DFT results

| Formula | System | Theory | Remark | Diagonal component of the surface stress tensor along the 5.18 Å cell edge (tension positive) [N/m] | in-plane surface stress normal to the 5.18 Å lattice vector (positive = tensile) [N/m] | Magnitude of the surface stress fxy (x along the 5.18 Å cell edge) [N/m] |
|---|---|---|---|---|---|---|
| a free-standing (100) film of 8 cation layers cut from tetragonal (P42/nmc) Hf0.5Zr0.5O2 | indexed on a 3.6 × 3.6 × 5.2 Å cell, Hf and Zr in alternate planes, with 3 × (O added as a peroxide) on each face per 37 Å² cell | r2SCAN+rVV10 | not checked against measurements; it may have no barrier to the lower form; only metastable | 1.11 | 0.72 | 0.08 |